According to r2SCAN+rVV10, the pristine monoclinic WO3(001) slab after adding 1.8 HBr per nm² as adsorbate (1.08 nm² slab cell) has a mean net atomic charge (Bader) before modification, surface W that gains 1 added Br neighbours of 3.12 e, a mean atoms-in-molecules (AIM) Bader charge after the modification for surface W having 1 added Br in its coordination shell of 3.04 e, a starting mean length of the surviving W–O back bonds at surface W to which 1 added Br will be bonded of 1.929 Å and a mean W–O back-bond length after modification, intact back bonds of surface W bonded to 1 added Br of 1.907 Å.

According to r2SCAN+rVV10, initially unpassivated gold (100) surface with hydrogen adsorbed to an areal density of 8.9 atoms/nm² (1.34 nm² slab cell) has a mean net atomic charge (Bader) before modification, surface Au that gains 1 added H neighbours of -0.05 e, a mean atoms-in-molecules (AIM) Bader charge after the modification for surface Au having 1 added H in its coordination shell of 0.03 e, a starting mean length of the surviving Au–Au back bonds at surface Au to which 1 added H will be bonded of 2.891 Å and an average length of the unbroken Au–Au back bonds after surface modification, for surface Au atoms with 1 added H attached of 2.895 Å.

According to r2SCAN+rVV10, amorphous Si2N2O (1.7 NH2, 3.4 OH, 3.4 NH per nm²) with 5.1 HCl per nm² adsorbed (1.18 nm² slab cell) (remark: a rebuilt layer, which a real surface needn't reach; one patch of a glass that a learned potential made; the starting surface has a lower form) has a mean Bader charge before the modification, lifted surface N bonded to 2 H of the added atoms of -1.59 e and a ⟨q_Bader⟩ after modification, lifted surface N bonded to 2 added H of -1.13 e.

According to r2SCAN+rVV10, 4H-SiC(11-20) with 7.5 HBr nm⁻² adsorbed on the initially clean surface (1.07 nm² slab cell) has a mean net atomic charge (Bader) before modification, surface Si that gains 1 added Br neighbours of 2.75 e, a mean atoms-in-molecules (AIM) Bader charge after the modification for surface Si having 1 added Br in its coordination shell of 2.87 e, a starting mean length of the surviving Si–C back bonds at surface Si to which 1 added Br will be bonded of 1.792 Å and a mean Si–C back-bond length after modification, intact back bonds of surface Si bonded to 1 added Br of 1.858 Å.